Computed values

Formula, System, Theory, Remark, Result
O vacancy with added F near the amorphous ZrO2/amorphous Al2O3 interface, "z = 5.2 Å into amorphous Al2O3, with z = 0 at interface 1", r2SCAN, one site in one model; one charge is only metastable; the glass itself may hold the carrier; a nearby site is lower; a lower state of another sort isn't counted; the same calculation in HSE06 missed its lab check, defect level (+2/+1) above EV of a-ZrO2 -0.17 eV
O vacancy with added N near the amorphous ZrO2/amorphous SiO2 interface, "z = 0.3 Å into amorphous ZrO2, with z = 0 at interface 1", HISS, one site in one model; the passivant doesn't stay bonded at the defect; the defect moves or rebonds away from this site; includes a wider rearrangement of the stack; an unsure charge correction; the same calculation in HSE06 missed its lab check, defect level (+5/+3) above EV of a-ZrO2 1.14 eV